Computed values

Si vacancy near the interface of SiO2 on 4H-SiC(11-20), in 4H-SiC, 3.8 Å from interface 2, site coordinated by 4 C by TASK (remark: one site in one model; the same calculation in HSE06 missed its lab check) -> effective correlation energy U_eff at charge state -2 0.62 eV, effective correlation energy U_eff at charge state -3 0.56 eV
interstitial H near the interface of amorphous Al2O3 on β-Ga2O3(-201), 0.0 Å into the β-Ga2O3 from interface 2, bonded to 1 O at charge +1, bonded to 1 Ga at charge -1 by HISS (remark: one site in one model; the H stays a proton, with its electrons on the stack's own atoms; its depth differs with its charge; the same calculation in HSE06 missed its lab check) -> effective correlation energy U_eff at charge state 0 -2.28 eV
an interstitial O2 molecule in amorphous In-Ga-Zn oxide (In:Ga:Zn = 3:1:1), at a site beside a void where it rests at charge 0 as a triplet O2 molecule, with O bonded to no metal, and O bonded to In at 2.61 Å by HSE06 (remark: a learned potential made the glass; not checked against measurements, and a related check on crystals missed; one site in one model) -> effective two-electron correlation energy (U_eff) 0.52 eV
self-trapped holes (a peroxide at charge +2) in amorphous InGaZnO4 (cooled at 270 K/ps), on atoms within a few Å of an O site at the top of the valence band, originally bonded to Ga at 1.86 Å, Zn at 1.93 Å, In at 2.09 Å by DD-PBE0 (remark: a learned potential made the glass; not checked against measurements, and a related check on crystals missed; a single hole may be bound too weakly; one site in one model) -> effective two-electron correlation energy (U_eff) -0.62 eV
O2 interstitial in amorphous In-Ga oxide with a cation ratio of In:Ga = 3:1, next to a void, where at charge 0 it settles as molecular O2 in the triplet state, both O atoms lacking bonds to metal cations by HISS (remark: a learned potential made the glass; not checked against measurements, and a related check on crystals missed; one site in one model) -> effective two-electron correlation energy (U_eff) -0.36 eV
nitrogen substituting for oxygen in amorphous indium gallium zinc oxide (In:Ga:Zn = 2:3:1), O site, d(O–Ga) = 1.87, 2.04 Å and d(O–In) = 2.26, 2.41 Å in the pristine structure by DD-PBE0 (remark: a learned potential made the glass; not checked against measurements, and a related check on crystals missed; a single hole may be bound too weakly; one site in one model; may include the glass's own relaxation) -> effective two-electron correlation energy (U_eff) 0.06 eV
O_i in a-In-Ga-O (In:Ga = 2:1), site with a peroxide configuration at q = 0, O–Ga and O–In bonds of 1.90 and 2.28 Å on one O and 1.89 and 2.48 Å on the other, respectively by HSE06 (remark: a learned potential made the glass; not checked against measurements, and a related check on crystals missed; a single hole may be bound too weakly; one site in one model; a lower form of another sort isn't counted) -> effective two-electron correlation energy (U_eff) -0.82 eV
oxygen vacancy (V_O) in the vicinity of the SiO2/Si(110) interface, a-SiO2 side, 5.5 Å from interface 2, site with 2 Si nearest neighbors by HSE06 (remark: one site in one model; not converged with the cell's size; this method missed its lab check) -> effective correlation energy U_eff at charge state +1 -1.16 eV
substitutional N on the O site in amorphous In-Zn-O (In:Zn = 1:3), O site, d(O–Zn) = 1.92, 2.15 Å and d(O–In) = 2.17, 2.43 Å in the pristine structure by HSE06 (relaxed in HSE06) (remark: a learned potential made the glass; not checked against measurements, and a related check on crystals missed; one site in one model; includes a lasting rearrangement of the glass) -> effective two-electron correlation energy (U_eff) -0.42 eV
nitrogen substituting for oxygen in amorphous indium gallium zinc oxide (In:Ga:Zn = 3:1:2), first coordination shell of the O site before defect formation: Zn 1.93 Å, In 2.17 Å, Zn 2.22 Å, In 2.26 Å by HSE06 (relaxed in HSE06) (remark: a learned potential made the glass; not checked against measurements, and a related check on crystals missed; one site in one model) -> effective two-electron correlation energy (U_eff) 0.08 eV
peroxo species hosting self-trapped holes (charge state +2) in the amorphous phase of In2O3, on atoms within a few Å of an O site at the VBM, initial O–In bond lengths 2.09, 2.15 and 2.25 Å by HISS (remark: a learned potential made the glass; not checked against measurements, and a related check on crystals missed; a single hole may be bound too weakly; one site in one model; includes a lasting rearrangement of the glass) -> effective two-electron correlation energy (U_eff) -0.61 eV
interstitial O near the a-HfO2/a-In3GaZn2O8 interface, 1.0 Å into the amorphous HfO2 from interface 1, bonded to 1 In + 2 O at charge +2, bonded to 1 Hf + 1 In + 1 Zn at charge -2 by TASK (remark: one site in one model; the same calculation in HSE06 missed its lab check) -> effective correlation energy U_eff at charge state +1 1.69 eV, effective correlation energy U_eff at charge state 0 0.44 eV, effective correlation energy U_eff at charge state -1 -0.33 eV
peroxide O-O dimer (self-trapped holes, defect charge +2) in amorphous In-Zn-O (1:5 In:Zn), on atoms within a few Å of an O site at the top of the valence band, originally bonded to Zn at 1.90 Å, Zn at 1.98 Å, Zn at 1.98 Å, Zn at 2.18 Å, Zn at 2.29 Å by HSE06 (relaxed in HSE06) (remark: a learned potential made the glass; not checked against measurements, and a related check on crystals missed; one site in one model) -> effective two-electron correlation energy (U_eff) -0.52 eV
N on O's site in amorphous In-Ga oxide (In:Ga = 1:1), at an O site originally bonded to Ga at 1.81 Å, In at 2.05 Å, In at 2.21 Å by DD-PBE0 (remark: a learned potential made the glass; not checked against measurements, and a related check on crystals missed; a single hole may be bound too weakly; one site in one model) -> effective two-electron correlation energy (U_eff) -0.14 eV
nitrogen substituting for oxygen in amorphous indium gallium zinc oxide (In:Ga:Zn = 1:1:2), O site, first coordination shell in the undefected structure: 2 Ga (1.79, 1.85 Å) + 1 Zn (1.94 Å) by HISS (remark: a learned potential made the glass; not checked against measurements, and a related check on crystals missed; a single hole may be bound too weakly; one site in one model) -> effective two-electron correlation energy (U_eff) 0.04 eV
interstitial O in amorphous In-Ga-Zn-O with an In:Ga:Zn atomic ratio of 1:3:2, site hosting a peroxide anion at net defect charge 0, cation–O distances 1.87 Å (Ga), 2.06 and 2.44 Å (both Zn) for one atom, 1.94 and 1.99 Å (both Zn) for the other by HSE06 (relaxed in HSE06) (remark: a learned potential made the glass; not checked against measurements, and a related check on crystals missed; one site in one model) -> effective two-electron correlation energy (U_eff) -1.16 eV
Si dangling bond (three Si back bonds) near the interface of HfO2/SiO2/Si(001), 0.7 Å above the lower Si(001)/SiO2 interface, in the Si, interface 4 by r²SCAN (remark: one site in one model; a lower electronic state wasn't relaxed; the same calculation in HSE06 failed its lab check) -> effective correlation energy U_eff at charge state 0 0.74 eV
near-interface oxygen vacancy in a-Al2O3/a-In3GaZn2O8, a-Al2O3 side, 1.2 Å from interface 1, site with 3 Al nearest neighbors by HISS (remark: one site in one model; not converged with the cell's size; a lower structure may be missing; the same calculation in HSE06 missed its lab check) -> effective correlation energy U_eff at charge state +1 -2.72 eV
O2 interstitial in amorphous Ga-Zn oxide with a cation ratio of Ga:Zn = 2:1, site: beside a void, species at charge 0: triplet O2, metal bonds: Zn at 2.44 Å for one O, none for the other O by HISS (remark: a learned potential made the glass; not checked against measurements, and a related check on crystals missed; one site in one model) -> effective two-electron correlation energy (U_eff) 0.16 eV
substitutional N on the O site in amorphous In-Zn-O (In:Zn = 1:2), O site, d(O–Zn) = 1.95, 2.03 Å and d(O–In) = 2.12, 2.51 Å in the pristine structure by HSE06 (relaxed in HSE06) (remark: a learned potential made the glass; not checked against measurements, and a related check on crystals missed; one site in one model; includes a lasting rearrangement of the glass) -> effective two-electron correlation energy (U_eff) 0.14 eV
interstitial O in amorphous In-Zn oxide (In:Zn = 1:1), at a site where it rests at charge 0 as a peroxide ion, with O bonded to Zn at 2.04 Å, In at 2.19 Å, In at 2.21 Å, and O bonded to Zn at 2.16 Å, In at 2.23 Å by HSE06 (remark: a learned potential made the glass; not checked against measurements, and a related check on crystals missed; a single hole may be bound too weakly; one site in one model) -> effective two-electron correlation energy (U_eff) -0.16 eV
peroxide O-O dimer (self-trapped holes, defect charge +2) in amorphous In-Ga-O (1:2 In:Ga), on atoms within a few Å of an O site at the VBM, initial O–Ga bond lengths 1.84, 1.88 and 1.96 Å by HSE06 (relaxed in HSE06) (remark: a learned potential made the glass; not checked against measurements, and a related check on crystals missed; one site in one model) -> effective two-electron correlation energy (U_eff) -0.79 eV
interstitial O in amorphous In-Ga-Zn oxide (In:Ga:Zn = 4:1:1), at a site where it rests at charge 0 as a peroxide ion, with O bonded to In at 2.10 Å, In at 2.37 Å, and O bonded to In at 2.23 Å, In at 2.28 Å by HISS (remark: a learned potential made the glass; not checked against measurements, and a related check on crystals missed; a single hole may be bound too weakly; one site in one model; a lower form of another sort isn't counted) -> effective two-electron correlation energy (U_eff) -1.10 eV
nitrogen substituting for oxygen in amorphous indium gallium zinc oxide (In:Ga:Zn = 2:1:1), O site, d(O–Zn) = 1.92, 2.02 Å and d(O–In) = 2.09, 2.15 Å in the pristine structure by HISS (remark: a learned potential made the glass; not checked against measurements, and a related check on crystals missed; a single hole may be bound too weakly; one site in one model) -> effective two-electron correlation energy (U_eff) -0.59 eV
near-interface N vacancy in SiO2/Si3N4, a-Si3N4 side, 3.1 Å from interface 1, site with 3 Si nearest neighbors by HISS (remark: one site in one model; a nearby site is lower; a lower state of another sort isn't counted; the same calculation in HSE06 missed its lab check) -> effective correlation energy U_eff at charge state -1 1.17 eV
an N vacancy near the interface of Si3N4 on the polar faces of Al0.25Ga0.75N, 3.7 Å into the amorphous Si3N4 from interface 2, the N face, (000-1), of Al0.25Ga0.75N against Si3N4, at a site bonded to 3 Si by HSE06 (remark: one site in one model; includes a wider rearrangement of the stack; the defect moves or rebonds away from this site; not converged with the cell's size; this method missed its lab check) -> effective correlation energy U_eff at charge state +2 -2.69 eV
oxygen vacancy (V_O) in the vicinity of the Si2N2O/Si(001) interface, a-Si2N2O side, 2.3 Å from interface 2, site with 2 Si nearest neighbors by TASK (remark: one site in one model; includes a wider rearrangement of the stack; the same calculation in HSE06 missed its lab check) -> effective correlation energy U_eff at charge state +1 -1.28 eV
interstitial O in amorphous In-Ga-Zn-O with an In:Ga:Zn atomic ratio of 2:1:3, at a site where it rests at charge 0 as a peroxide ion, with O bonded to Zn at 2.01 Å, Zn at 2.01 Å, Zn at 2.05 Å, and O bonded to Zn at 1.92 Å, In at 2.20 Å by r²SCAN (remark: a learned potential made the glass; not checked against measurements, and a related check on crystals missed; a single hole may be bound too weakly; one site in one model) -> effective two-electron correlation energy (U_eff) -0.29 eV
nitrogen vacancy near the SiO2/GaN(1-100) interface, 3.4-Å depth into GaN relative to interface 2, bonded to 4 Ga atoms by TASK (remark: one site in one model; the same calculation in HSE06 missed its lab check) -> effective correlation energy U_eff at charge state +2 -0.17 eV, effective correlation energy U_eff at charge state +1 2.50 eV, effective correlation energy U_eff at charge state 0 0.12 eV
near-interface oxygen vacancy in a-HfO2/a-InGa3Zn2O8, mixed Ga/In/Zn coordination (2/1/1), 1.7 Å inside a-InGa3Zn2O8 from interface 2 by HSE06 (remark: one site in one model; a nearby site is lower; a lower state of another sort isn't counted; includes a wider rearrangement of the stack; not converged with the cell's size; a lower structure may be missing; this method missed its lab check) -> effective correlation energy U_eff at charge state +1 -1.27 eV
interstitial H near the a-SiO2/a-InGaZnO4 interface, host a-InGaZnO4, depth from interface 1: 1.0 Å, bonded neighbors: 1 O at q = +1, 2 Ga at q = -1 by TASK (remark: one site in one model; the same calculation in HSE06 missed its lab check) -> effective correlation energy U_eff at charge state 0 -4.06 eV
Ge-centred dangling bond with Si₂Ge back-bonds near the SiO2/Si0.25Ge0.75(001) interface with Si0.25Ge0.75 at its own relaxed lattice constant, within Si0.25Ge0.75, 1.4 Å from interface no. 1 by r²SCAN (remark: one site in one model; the same calculation in HSE06 failed its lab check on Si and SiC) -> effective correlation energy U_eff at charge state 0 0.57 eV